* gaseous CBr2I, name: dibromoiodomethyl radical: ωB97M-V without VV10//ωB97X-D3(BJ) dipole moment 0.34 D
* gaseous Ta(NEt2), name: (diethylamido)tantalum: ωB97M-V without VV10//ωB97X-D3(BJ) dipole moment 1.69 D
* gaseous SiCl(OH)(OSiH3)2: ωB97X-D3(BJ) dipole moment 0.88 D
* gaseous LuCl3, name: lutetium trichloride: ωB97M-V without VV10//ωB97X-D3(BJ) dipole moment 0.01 D
* gaseous MoO(OSi(CH3)(OSiH3)2)Cl3: ωB97X-D3(BJ) dipole moment 4.22 D
* gaseous [MoO2Cl2]2: PBE0-D3(BJ) dipole moment 0.00 D, HOMO energy -9.86 eV, calculated HOMO-LUMO gap 5.91 eV, zero-point energy 51.3 kJ/mol, standard entropy at 298 K 509 J/(mol K), harmonic wavenumber of the strongest infrared band 1007 cm-1
* pair of neutral Kr and La atoms in vacuum, lowest electronic state found, positive if the La end is positive: scalar-relativistic r2SCAN dipole moment (0.35 Å apart) -2.33 D, dipole moment (0.4 Å apart) -0.23 D, dipole moment (0.45 Å apart) 0.15 D, dipole moment (0.5 Å apart) -0.38 D, dipole moment (0.6 Å apart) -0.30 D, dipole moment (0.7 Å apart) -0.29 D
* gaseous SiBrCl3: ωB97X-D3(BJ) dipole moment 0.09 D
* gaseous Sn(C5H8NS2)(Me)2Cl (C5H8NS2 has SMILES S=C([S-])N1CCCC1), from the crystal with space group P-1, 2 formula units per primitive cell: rev-vdW-DF2 dipole moment 7.16 D, lowest harmonic wavenumber 27 cm-1, mean Sn-Cl bond length 2.443 Å, mean Sn-S bond length 2.666 Å, mean Sn-C bond length 2.151 Å
* gaseous Si(nPr)4: PBE0-D3(BJ) dipole moment 0.00 D, HOMO energy -7.63 eV, calculated HOMO-LUMO gap 7.41 eV, zero-point energy 989.4 kJ/mol, standard entropy at 298 K 581 J/(mol K), harmonic wavenumber of the strongest infrared band 3113 cm-1
* pair of neutral He and Fe atoms in vacuum, lowest electronic state found, positive if the Fe end is positive: scalar-relativistic r2SCAN dipole moment (0.25 Å apart) 1.25 D, dipole moment (0.3 Å apart) 1.36 D, dipole moment (0.35 Å apart) 1.52 D, dipole moment (0.4 Å apart) 1.71 D, dipole moment (0.45 Å apart) 1.88 D, dipole moment (0.5 Å apart) 2.02 D
* pair of neutral He and Hg atoms in vacuum, lowest electronic state found, positive if the Hg end is positive: scalar-relativistic r2SCAN dipole moment (0.1 Å apart) -0.09 D, dipole moment (0.125 Å apart) -0.07 D, dipole moment (0.15 Å apart) -0.07 D, dipole moment (0.2 Å apart) -0.11 D, dipole moment (0.25 Å apart) -0.17 D, dipole moment (0.3 Å apart) -0.23 D
* pair of neutral Mg and Ni atoms in vacuum, lowest electronic state found, positive if the Ni end is positive: scalar-relativistic r2SCAN dipole moment (1 Å apart) -0.14 D, dipole moment (1.1 Å apart) 0.15 D, dipole moment (1.2 Å apart) 0.15 D, dipole moment (1.3 Å apart) -0.03 D, dipole moment (1.4 Å apart) -0.34 D, dipole moment (1.5 Å apart) -0.68 D
* pair of neutral Ca and Pd atoms in vacuum, lowest electronic state found, positive if the Pd end is positive: scalar-relativistic r2SCAN dipole moment (1.2 Å apart) -4.78 D, dipole moment (1.3 Å apart) -4.96 D, dipole moment (1.4 Å apart) -4.83 D, dipole moment (1.5 Å apart) -4.60 D, dipole moment (1.6 Å apart) -4.38 D, dipole moment (1.8 Å apart) -4.15 D
* gaseous SiF3Br, name: bromotrifluorosilane: ωB97M-V without VV10//ωB97X-D3(BJ) dipole moment 0.85 D, mean static electronic polarizability 6.36 Å³
* gaseous ZnMe2(NHMe2), name: (dimethylamine)dimethylzinc: ωB97M-V without VV10//ωB97X-D3(BJ) dipole moment 3.79 D
* pair of neutral F and As atoms in vacuum, lowest electronic state found, positive if the As end is positive: scalar-relativistic r2SCAN dipole moment (0.45 Å apart) 0.98 D, dipole moment (0.5 Å apart) -0.36 D, dipole moment (0.6 Å apart) -4.06 D, dipole moment (0.7 Å apart) -3.72 D, dipole moment (0.8 Å apart) -3.44 D, dipole moment (0.9 Å apart) -3.07 D
* gaseous RuH(OSi(OH)3)(cymene), cymene: p-cymene: ωB97X-D3(BJ) dipole moment 3.96 D
* pair of neutral He and Xe atoms in vacuum, lowest electronic state found, positive if the Xe end is positive: scalar-relativistic r2SCAN dipole moment (0.1 Å apart) -0.03 D, dipole moment (0.125 Å apart) 0.11 D, dipole moment (0.15 Å apart) 0.63 D, dipole moment (0.2 Å apart) 1.68 D, dipole moment (0.25 Å apart) 0.41 D, dipole moment (0.3 Å apart) 0.32 D
* gaseous Se(OMe)2: PBE0-D3(BJ) dipole moment 0.60 D, HOMO energy -6.40 eV, calculated HOMO-LUMO gap 5.57 eV, zero-point energy 221.0 kJ/mol, standard entropy at 298 K 355 J/(mol K), harmonic wavenumber of the strongest infrared band 1051 cm-1
* gaseous SeCl2, name: selenium dichloride: ωB97M-V without VV10//ωB97X-D3(BJ) dipole moment 1.15 D
* gaseous SbEt3, name: triethylantimony: ωB97M-V without VV10//ωB97X-D3(BJ) dipole moment 0.83 D
* gaseous ZrCl3(O2CH), name: trichloro(formato)zirconium: ωB97M-V without VV10//ωB97X-D3(BJ) dipole moment 3.04 D
* gaseous Cu2(iPr-guan)2, from the crystal with space group C2221, 2 formula units per primitive cell: rev-vdW-DF2 dipole moment 0.00 D, lowest harmonic wavenumber 20 cm-1, mean Cu-N bond length 1.871 Å, mean bridged Cu-Cu distance 2.421 Å